formula  case  theory  remark  reverse barrier [eV]
β-Si<sub>3</sub>N<sub>4</sub>(0001) with 6.0 × 10¹⁴ NH<sub>2</sub>/cm² and 6.0 × 10¹⁴ NH/cm²  etch step (*N)2(*NH)SiBr + H2O(g) → (*N)2SiBr(OH)···*NH2 (H2O adding across the Si-N back bond (to *NH)), 1.50 nm² cell  r2SCAN+rVV10  this method missed its lab check on barriers; a lower path may exist; other bonds change too; the product isn't quite the equation's  2.68